First-principles data

Calculations on monoclinic SbNO (No. 9) with PET-OMat-S (machine-learned potential) yield a wavenumber of the lowest-lying optical phonon at the Brillouin zone centre (negative if imaginary) of 142.2 1/cm. Calculations on hexagonal Ti$_{4}$GaC$_{2}$P (No. 187) with GGA-PBEsol yield a volume per atom of 12.8 Å³/atom. Calculations on Hg2Zn3STe4 (R3m) (on the lattice of Cd2Zn3STe4) with r²SCAN (remark: doubtful: differences from other cells or methods may come from unequal k-meshes, smearings or other settings; without LO-TO splitting) yield a highest phonon wavenumber at q = 0 (without LO–TO splitting) of 303 1/cm. Calculations on orthorhombic WNb$_{2}$Al$_{9}$ (No. 69) with OFR2 yield a ΔH$_{f}$ of -0.34 eV per atom. Calculations on tetragonal TiNbCu$_{6}$ (No. 123) with SevenNet-0 (machine-learned potential) yield a bulk modulus B$_{0}$ of 149 GPa. With r²SCAN+rVV10, we obtain for trigonal HfZr$_{3}$STe$_{7}$ (No. 156) a wavenumber of the lowest-lying optical phonon at the Brillouin zone centre (negative if imaginary) of 15.04 1/cm. Calculations on tetragonal CuCd$_{2}$GaSe$_{4}$ (No. 82) with GGA-PBEsol yield a volume per atom of 24.6 Å³/atom. With SevenNet-0 (machine-learned potential), we obtain for rhombohedral barium titanium oxide (No. 160) a wavenumber of the lowest-lying optical phonon at the Brillouin zone centre (negative if imaginary) of 143.3 1/cm. With GW (G0W0@PBEsol), we obtain for monoclinic GaAlN$_{2}$ (No. 8) a calculated energy band gap of 4.35 eV. Calculations on monoclinic SrCa$_{4}$O$_{5}$ (No. 12) with MACE-MPA-0 (machine-learned potential) yield a ΔH$_{f}$ of -3.03 eV per atom. Calculations on tetragonal HfZrTa$_{2}$V$_{4}$Ge$_{4}$ (No. 107) with BLYP (remark: doubtful: it includes the strain energy of another functional's geometry) yield an energy relative to the composition-weighted average of HfTaV$_{2}$Ge$_{2}$ and ZrTaV$_{2}$Ge$_{2}$ in their P4mm forms of 0.252 meV per atom. Calculations on tetragonal Sr$_{2}$Li$_{2}$CoO$_{2}$S$_{2}$ (No. 139) (+0.75% uniaxial strain along [001]) with r²SCAN yield a magnetization M of 0.26 μB per atom. Calculations on cubic IrCu$_{3}$ (No. 221) with GGA-PBEsol yield a volume per atom of 12.1 Å³/atom. With HSE, we obtain for SrCaMgSe3 (C2/c) a calculated energy band gap of 3.17 eV. With r²SCAN, we obtain for CsRb2KH4 (Cmmm) an average nearest-neighbor distance around Cs (CN = 6) of 3.121 Å. With PET-OMAD-S (machine-learned potential), we obtain for trigonal ZnNbF$_{6}$ (No. 149) (+2.4% biaxial strain in the (0001) plane, other dimensions held) a wavenumber of the lowest-lying optical phonon at the Brillouin zone centre (negative if imaginary) of 101.4 1/cm. With revM11, we obtain for cubic BaY$_{2}$O$_{4}$ (barium yttrium oxide) (No. 227) (+2.25% biaxial strain in the (110) plane, other dimensions held) a calculated energy band gap of 9.63 eV. Calculations on tetragonal Lu$_{4}$Cu$_{4}$O$_{4}$SSe$_{3}$ (No. 99) with GGA-PBEsol yield a volume per atom of 15.0 Å³/atom. With r²SCAN, we obtain for RbReCl6 (R-3) (+0.5% biaxial strain in the (10-10) plane) a magnetization M of 0.25 μB per atom. Calculations on Mg2CdHgTe4 (Pm) with r²SCAN yield a ΔH$_{f}$ of -0.65 eV per atom. Calculations on cubic TiIrMgAl (No. 216) with BLYP yield a volume per atom of 15.7 Å³/atom. Calculations on orthorhombic Ba$_{2}$CaS$_{3}$ (No. 71) with HSE yield a calculated energy band gap of 3.11 eV. Calculations on monoclinic SbAlB$_{2}$P$_{4}$ (No. 6) with r²SCAN yield a volume per atom of 16.7 Å³/atom. With GGA-PBEsol, we obtain for tetragonal SiSn (No. 115) (remark: doubtful) a κ$_{ph}$ ∥ c at 300 K of 6.944 W/mK.